DFT results

bare W(110) slab, reaction [C4H9S]* + AlEt3 → Et* + [C4H9S]AlEt2 (AlEt3 = triethylaluminium) at a full inhibitor layer of butanethiol (bound by BuSH → C4H9S* + ½ H2; 6.1 per nm²), A = 1.48 nm² per cell by optB88-vdW//r²SCAN+rVV10 (remark: not checked against measurements; an inhibitor lifts off the surface, over an unknown barrier; from a constrained structure, not a true saddle) -> apparent activation energy relative to the separated reactants 3.88 eV, activation energy from the adsorbed state 4.55 eV
a-HfO₂ with an OH site density of 6.7 sites/nm², reaction [C8H17O3P]H* + Hf(NMe2)4 → [C8H17O3P]Hf(NMe2)3* + HNMe2 (Hf(NMe2)4 = tetrakis(dimethylamido)hafnium) at a full inhibitor layer of octylphosphonic acid (bound by OctPO3H2 + OH* → PC8H17O3* + H* + H2O; 5.0 per nm²), less one molecule per cell,, A = 1.19 nm² per cell by ωB97M-V//r²SCAN+rVV10 (remark: not checked against measurements; from a constrained structure, not a true saddle; one patch of a glass that a learned potential made; the reference layer relaxed to a lower form) -> apparent activation energy relative to the separated reactants 3.22 eV, activation energy from the adsorbed state 4.05 eV